DFT results

tetragonal ordered TiSi$_{0.75}$Ge$_{0.25}$Te (I-42m) by LDA (remark: doubtful: it includes the strain energy of another functional's geometry) -> energy of mixing from TiGeTe and TiSiTe in the P4/nmm structure 4.941 meV/atom